Q: What does r2SCAN+rVV10 give for the reaction Ca-O + H2 → Ca-H + H-O of one molecule with one Ca-O bond in amorphous CaMgSi2O6 (at one 2.33 Å bond picked as typical, with the attacked Ca bonded to 8 O, and the leaving O to 1 Si, 1 Mg and 2 Ca at angles of 84°, 91° and 140° to the bond, in the product) (remark: a learned potential made the glass; other bonds change too)?
A: The Ca(attacked)–O(leaving) distance is 3.33 Å, the internuclear distance r between the target calcium and the molecule's hydrogen atom that attacks it is 2.11 Å, the internuclear distance r between the attacking and transferred H atoms of the molecule is 1.12 Å and the distance between the leaving O and the transferred H is 1.05 Å.